Calculated properties

r²SCAN run on delafossite CuAlO2 (R-3m) finished: formation energy per atom = -2.27 eV atom⁻¹
r²SCAN run on Zn2GeSe4 (I-42m) finished: formation energy per atom = -0.61 eV atom⁻¹
r²SCAN run on V4W5Mo2 (C2/m) finished: V/N = 14.9 Å^3/atom
AMSET without the carriers' screening of phonons (r²SCAN's bands fitted to HSE06's, with spin-orbit coupling) run on BeZnSi2As4 (I-4) finished: μe (AMSET, 600 K) = 224 cm2/V·s, n-type PF_max at 600 K calculated with AMSET = 61.4 μW/(cm K²), thermoelectric power from AMSET for 10¹⁹ electrons/cm³ at 600 K = -394 μV K⁻¹, zT_max (n-type, 600 K, assumed κ_lat) = 1.75, AMSET electron mobility along the second-best axis at 600 K = 211 cm2/V·s, Fröhlich scattering rate for electrons in the pristine material at 600 K = 18.0 per ps